Formula  System  Method  Remark  ⁶⁷Zn C_Q [MHz]  EFG asymmetry parameter η
amorphous multicomponent oxide with In, Ga and Zn cations in a mole ratio of 3:1:2  Zn atom (bonded to 4 O; 3.59 Å from the defect) at an O vacancy holding one H (charge -1; as H on metal; the missing O was bonded to 3 In; nearest metals In at 1.5 Å, In at 2.2 Å, Ga at 2.5 Å, In at 2.7 Å and In at 3.5 Å)  r2SCAN  such values missed their lab check; a learned potential made the glass; it may ionize in a larger cell; metals trap two of the electrons, and in HSE06 such forms are almost never as stable as charge +1; includes a lasting rearrangement of the glass  15.0  0.62